Calculated properties

[RPBE//r2SCAN+rVV10] hydroxylated monoclinic HfO2(001), with 7.6 bridging OH per nm², reaction O-Hf(NMe2)3* + H2O → O-Hf(NMe2)2(OH)* + HNMe2 (co-reactant's ligand exchange; following O-H* + Hf(NMe2)4 → O-Hf(NMe2)3* + HNMe2; the grafted Hf is bonded to two O and one OH of the surface), 1.06 nm² cell (remark: r2SCAN+rVV10 missed its lab check on barriers; the path ends above the lowest product, and the step's own rise may be far lower): energetic span of the reaction path, desorption included (largest rise from any state to a later one) = 0.28 eV
[RPBE on rescaled rev-vdW-DF2 geometries] O penetration into Ru(0001), 9 O adatoms per cell (15.7 per nm²), the least tightly bound one going from its lowest-energy absorbed state up to 2.15 Å deep to the lowest-energy one 2.15–4.3 Å deep, the rest staying on the surface (remark: not checked against measurements): overall ΔE‡ (no ZPE correction) = 1.54 eV